Calculated properties

According to PET-MAD-S 1.6 (machine-learned potential), PdSiSe (Pca21) has a ΔEf of -0.44 eV/atom.
At the PET-MAD-S 1.6 (machine-learned potential) level, MgInSnSb (magnesium indium tin antimonide) (P4mm, #99) (uniaxial strain ε = +0.75% along [001]) shows a volume per atom of 25.5 Å^3/atom.
At the r²SCAN level, the Fe-Co-Pd-Mn compound FeCoPd4Mn10 (C2/m, #12) (remark: doubtful: it relaxed to a cell whose proportions differ from the given one's by over 8%) shows a net spin moment of 1.71 μB/atom.
According to PBEsol+DMFT, VSn2S2Te2Se2 (C2/m, #12) has a largest long-lived d-shell local moment in the paramagnetic state of 1.245 μ_B, a largest instantaneous d-electron local moment of 2.128 μ_B and a QP mass enhancement of 1.797.
According to r²SCAN, Hf3Mo2C3N2 (I4/mmm, #139) has an average DOS within approximately ±0.2 eV of the Fermi level of 0.411 states/eV per atom.
According to PET-MAD-S 1.6 (machine-learned potential), the Hf-Ti-Ga compound HfTi2Ga4 (Immm, #71) (at 16 gigapascals) has a volume per atom of 14.6 Å^3/atom.
At the MS0 level, Cr (P6_3/mmc, #194) shows an average DOS within approximately ±0.2 eV of the Fermi level of 1.055 states/eV per atom and an avg. Fermi velocity vF of 3.618 10⁵ m/s.
At the r²SCAN level, the Pu-Pt compound PuPt (R-3m, #166) (remark: not the ground state) shows an average DOS within approximately ±0.2 eV of the Fermi level of 1.055 states/eV per atom, an avg. Fermi velocity vF of 4.103 10⁵ m/s, a DOS spin polarization near EF of 22.93 %, a highest spin magnetic moment among all atomic sites of 5.099 μ_B and an energy relative to the Cmcm phase of 645.2 meV per atom.
According to rev-vdW-DF2, MgCdPb2O4 (magnesium cadmium lead oxide) (Pmm2, #25) has an incompressibility of 28 GPa.
At the PET-OMat-S (machine-learned potential) level, NiAgSn6 (P-3) shows a ΔEf of 0.02 eV/atom.
According to HSE06, SrZrN2 (strontium zirconium nitride) (I-42d, #122) (at 1.5 gigapascals) has a ΔV/V of -2.130 %.
According to LDA, Zn2SnSiP4 (I-4, #82) has an electron effective mass of 0.36 m_0.
At the r²SCAN level, Pb2Zn2SeTe3 (P-4m2, #115) shows a strong-absorption edge at α = 10 × 10⁴ cm⁻¹ of 1.643 eV, a reflectance at 589 nm of 36.79 %, a real part of the complex refractive index at 589 nm of 3.829, an absorption index k at 589 nm of 0.956, a real part of the complex refractive index at 193 nm of 1.339 and an absorption index k at 193 nm of 1.702.
At the HISS level, C10H12N2O8S2 (P-1, #2) shows a computed bandgap of 5.51 eV.
At the SOGGA level, Ti2CdI4 (C2/m) (+1.6% biaxial strain in the (001) plane) shows a volume per atom of 31.9 Å^3/atom.
At the sX-LDA level, AuCuBi2O2Se2 (P-4m2, #115) shows a computed direct gap Eg,dir of 1.206 eV.
At the LDA level, Ta2Cu3 (P4/nmm) shows an average DOS within approximately ±0.2 eV of the Fermi level of 0.723 states/eV per atom.
According to r²SCAN+rVV10, Sn3HfSSe7 (Cm, #8) (uniaxial strain ε = +0.5% along [010]) has a longest Sn–X distance (X = first-shell neighbor) of 2.763 Å and an average lateral strain of -0.146 %.
According to PBEsol, K2CuC2O6 (Fdd2, #43) (at 9 gigapascals) has a net spin moment of 0.09 μB/atom.
According to PBEsol, KBa2BiO5 (potassium barium bismuth oxide) (Immm, #71) ((010) in-plane biaxial strain of -1%) (remark: doubtful) has a hole conductivity effective mass (directional harmonic mean) of 1.744 m_0.
According to HSE06, K3Li2Nb5O15 (potassium lithium niobium oxide) (P4/mbm, #127) ((110) in-plane biaxial strain of +1.5%) has a computed bandgap of 3.03 eV. Measurements on unstrained K3Li2Nb5O15 (P4bm) find a band gap of 3.2 eV (298 K).
According to r²SCAN, HfTaW2C4 (hafnium tantalum tungsten carbide) (C2/m, #12) (+1.6% biaxial strain parallel to (001), zero out-of-plane strain) has a mean NN distance of 2.199 Å, a minimum distance from W to its nearest neighbors of 2.154 Å and a longest W–X distance (X = first-shell neighbor) of 2.364 Å.
At the vdW-DF-cx level, gillespite-type SrCrSi4O10 shows a highest spin magnetic moment among all atomic sites of 3.641 μ_B.
According to r²SCAN-L, C6H9N3S2 (P21) (+2.4% biaxial strain in the (001) plane) has an electron effective mass of 3.15 m_0.